Simulation summary

## trigonal copper(I) hexafluoroarsenate [P-31c, #163]
DFT (r2SCAN) results
formation energy: -2.01 eV/atom

## rhombohedral ordered KBr0.2Cl0.8 [R-3m, #166]
r²SCAN+rVV10 results
formation energy: -2.23 eV/atom

## trigonal Y3CBiN [P-3m1, #164]
DFT (r2SCAN) results
formation energy: -1.06 eV/atom

## trigonal LaAg(SO4)2 [P-3m1, #164]
DFT (r2SCAN) results
formation energy: -1.91 eV/atom

## Ba2HgWO6 [C2/m]
DFT (r2SCAN) results
formation energy: -2.40 eV/atom

## Mo5Pt3 [Cmmm]
DFT (r2SCAN) results
formation energy: -0.20 eV/atom

## monoclinic BaLaO2I [P2_1/m, #11]
r²SCAN+rVV10 results
formation energy: -3.08 eV/atom

## Ir2ZnB [P63/mmc]
DFT (r2SCAN) results
formation energy: -0.29 eV/atom

## monoclinic MgPt6Al5 intermetallic [C2/m, #12]
DFT (r2SCAN) results
formation energy: -1.00 eV/atom

## monoclinic C11H9BrN4S [Pc, #7]
r²SCAN+rVV10 results
formation energy: 0.08 eV/atom

## Cu3Co9O16 [C222]
r²SCAN+U results
formation energy: -1.15 eV/atom

## orthorhombic CaPd3P (calcium palladium phosphide) [Aea2, #41]
DFT (r2SCAN) results
formation energy: -0.85 eV/atom

## monoclinic Sc2Ru3Al2 intermetallic [C2/m, #12]
DFT (r2SCAN) results
formation energy: -0.61 eV/atom

## orthorhombic UNp2F11 (uranium neptunium fluoride) [Ibam, #72]
r²SCAN+U results
formation energy: -3.98 eV/atom

## SrMn5Cl12 [C2/m]
r²SCAN+U+rVV10 results
formation energy: -1.80 eV/atom

## BaAu6Al [R-3m]
DFT (r2SCAN) results
formation energy: -0.45 eV/atom